Q: What does DFT-r2SCAN give for Zn_Rh at the Σ3 (112)[1-10] STGB in CsCl-type RhAl (substituting on the most compressed Rh site, one solute atom per 0.87 nm²) (remark: not checked against measurements)?
A: The solute segregation energy, referenced to a substitutional site in bulk RhAl (negative values favour segregation) is -0.13 eV.